DFT results

Task: estimate the HSE06 on r²SCAN geometries result for an O atom (bonded to 3 Ga at 1.88 to 1.89 Å) (the lower in coupling of 2 such) in Ga-Zn-O in the amorphous phase (Ga:Zn at. ratio 5:1) (melt-quench model no. 6, without defects) (remark: such values missed their lab check; a learned potential made the glass).
Answer: quadrupole coupling C_Q of ¹⁷O 5.78 MHz

Q: What does HSE06 on r²SCAN geometries give for an O atom (bonded to 3 Ga; 2.71 Å from the defect) at an O vacancy with one H 2.3 Å away (charge -1; as H on metal; the missing O was bonded to 2 Ga and 1 Zn; the metals nearest to the vacant site are Zn at 1.2 Å, Ga at 1.7 Å, Ga at 2.5 Å, Ga at 3.0 Å and Ga at 3.1 Å) in amorphous Ga-Zn oxide (Ga:Zn = 2:1) (remark: such values missed their lab check; a learned potential made the glass; metals trap two of the electrons)?
A: The quadrupole coupling C_Q of ¹⁷O is 6.26 MHz.

Q: What does HSE06 on r²SCAN geometries give for an O atom (bonded to 1 In and 2 Ga; 3.48 Å from the defect) at an O vacancy holding one H (charge +1; as H on metal; the missing O was bonded to 1 In and 2 Ga; nearest metals Ga at 2.0 Å, In at 2.1 Å, Ga at 2.2 Å, Ga at 3.1 Å and In at 3.6 Å) in a-In–Ga–Zn–O with cation ratio In:Ga:Zn = 1:4:1 (remark: such values missed their lab check; a learned potential made the glass)?
A: The quadrupole coupling C_Q of ¹⁷O is 5.52 MHz.